{"compound": "Cr1 N2 Sc1", "space_group": "R-3m", "method": "r2SCAN", "shear modulus [GPa]": 186, "Young's modulus [GPa]": 444, "Poisson ratio": 0.19, "density [g/cm³]": 5.21, "hydrostatic bulk modulus [GPa]": 238, "universal anisotropy index": 0.03}
{"compound": "Sr8AsP5", "space_group": "I-4", "method": "r2SCAN+rVV10", "shear modulus [GPa]": 23.7, "Young's modulus [GPa]": 60.3, "Poisson ratio": 0.27, "density [g/cm³]": 3.91, "hydrostatic bulk modulus [GPa]": 44.2, "universal anisotropy index": 0.51}
{"compound": "Al2 Ba1 Ge2", "space_group": "I4/mmm", "method": "r2SCAN", "shear modulus [GPa]": 23.7, "Young's modulus [GPa]": 61.6, "Poisson ratio": 0.30, "density [g/cm³]": 4.70, "hydrostatic bulk modulus [GPa]": 49.6, "universal anisotropy index": 0.52}
{"compound": "Ca2BiAs2", "space_group": "P4/mbm", "method": "r2SCAN+rVV10", "shear modulus [GPa]": 26.6, "Young's modulus [GPa]": 68.8, "Poisson ratio": 0.29, "density [g/cm³]": 5.75, "hydrostatic bulk modulus [GPa]": 54.9, "universal anisotropy index": 1.1}
{"compound": "Al4 Ir1 Pt1 Y2", "space_group": "Amm2", "method": "r2SCAN", "shear modulus [GPa]": 54.1, "Young's modulus [GPa]": 138, "Poisson ratio": 0.28, "density [g/cm³]": 7.32, "hydrostatic bulk modulus [GPa]": 99.3, "universal anisotropy index": 0.66}
{"compound": "Hf3Ni4Si2", "space_group": "P-62m", "method": "r2SCAN", "shear modulus [GPa]": 73.1, "Young's modulus [GPa]": 193, "Poisson ratio": 0.32, "density [g/cm³]": 10.6, "hydrostatic bulk modulus [GPa]": 180, "universal anisotropy index": 1.9}
{"compound": "Cd2GeSiAs4", "space_group": "I-4", "method": "r2SCAN+rVV10", "shear modulus [GPa]": 32.5, "Young's modulus [GPa]": 84.0, "Poisson ratio": 0.29, "density [g/cm³]": 5.34, "hydrostatic bulk modulus [GPa]": 67.2, "universal anisotropy index": 0.75}
{"compound": "Ca12Be17O29", "space_group": "F-43m", "method": "r2SCAN", "shear modulus [GPa]": 66.0, "Young's modulus [GPa]": 166, "Poisson ratio": 0.26, "density [g/cm³]": 2.68, "hydrostatic bulk modulus [GPa]": 113, "universal anisotropy index": 0.00}
{"compound": "La1 N3 O3 Sr1 Ta2", "space_group": "P1", "method": "r2SCAN", "shear modulus [GPa]": 93.7, "Young's modulus [GPa]": 237, "Poisson ratio": 0.27, "density [g/cm³]": 8.52, "hydrostatic bulk modulus [GPa]": 167, "universal anisotropy index": 1.1}
{"compound": "Bi1 Pt2", "space_group": "C2/m", "method": "r2SCAN", "shear modulus [GPa]": 18.9, "Young's modulus [GPa]": 52.5, "Poisson ratio": 0.39, "density [g/cm³]": 15.8, "hydrostatic bulk modulus [GPa]": 58.2, "universal anisotropy index": 3.9}
{"compound": "LaMg4Pt", "space_group": "Pmma", "method": "r2SCAN", "shear modulus [GPa]": 25.2, "Young's modulus [GPa]": 65.0, "Poisson ratio": 0.29, "density [g/cm³]": 5.05, "hydrostatic bulk modulus [GPa]": 51.4, "universal anisotropy index": 1.3}
{"compound": "alpha-Cu2As2O7", "method": "r2SCAN", "shear modulus [GPa]": 37.6, "Young's modulus [GPa]": 97.1, "Poisson ratio": 0.29, "density [g/cm³]": 4.67, "hydrostatic bulk modulus [GPa]": 60.4, "universal anisotropy index": 2.8, "experiment": "Cu2As2O7 (monoclinic): density = 4.67 g/cm³"}